Simulation summary

In2AlAsSb2 (Pm), +1% biaxial strain in the (010) plane; r2SCAN+SOC; average volume per atom 31 Å^3/atom
monoclinic WGeSiO₆ (P2, #3), -1% isotropic strain within the (001) plane; PET-MAD-S 1.6 (machine-learned potential); average volume per atom 15 Å^3/atom
corundum-type indium(III) oxide, +1.2% isotropic strain within the (0001) plane; DFT (PBE); a-axis length 5.648 Å; cell parameter along the c axis 14.60 Å; theoretical density 6.862 g/cc; mean NN distance 2.171 Å; shortest O nearest-neighbour distance 2.171 Å; maximum first-shell bond length around oxygen 2.299 Å [experiment: unstrained In2O3 (α, corundum, R-3c): a = 5.487, c = 14.51 Å, density = 7.3115 g/cm³]
hexagonal LiFeN (P6₃mc, #186), uniaxial strain ∥ [0001]: +1.5%, transverse dimensions constant; DFT (PBEsol); energy difference ΔE with respect to the unstrained lattice 0.569 meV/atom; tension-positive uniaxial stress 1.469 GPa